Computed values

r2SCAN run on amorphous phase of InGaZnO4 (3 K/ps quench), O atom (bonded to 1 In, 1 Ga and 1 Zn; 3.69 Å from the defect) at interstitial H (charge -1; as a hydroxyl; nearest metals Ga at 2.5 Å, Zn at 2.5 Å, In at 2.6 Å, In at 2.6 Å and Zn at 3.3 Å) (remark: such values missed their lab check; a learned potential made the glass; it may ionize in a larger cell; metals trap two of the electrons, and in HSE06 such forms are almost never as stable as charge +1) finished: quadrupole coupling C_Q of ¹⁷O = 4.23 MHz, field-gradient asymmetry η = 0.29